Calculated properties

Q: What does ωB97X-D3(BJ) give for gaseous TaF3⁻ (doublet, anion of: tantalum trifluoride)?
A: The mode 1 harmonic frequency (6 modes sorted low to high) is 73 1/cm, the mode 2 harmonic frequency (6 modes sorted low to high) is 112 1/cm, the mode 3 harmonic frequency (6 modes sorted low to high) is 126 1/cm, the mode 4 harmonic frequency (6 modes sorted low to high) is 565 1/cm, the mode 5 harmonic frequency (6 modes sorted low to high) is 580 1/cm and the mode 6 harmonic frequency (6 modes sorted low to high) is 614 1/cm.

Task: estimate the transition-state theory on r2SCAN+rVV10 result for the reaction MoO2Cl2 → MoO2Cl* + Cl* at a full inhibitor layer of benzotriazole (bound by benzotriazole → C6H5N3*; 2.0 per nm²), less one molecule per cell, on clean Mo(110) (10 Pa gas pressure, 1.54 nm² cell) (remark: not checked against measurements; an upper limit; with estimated vibrations).
Answer: log10 of the probability of reaction per gas-surface collision at 400 °C 0.0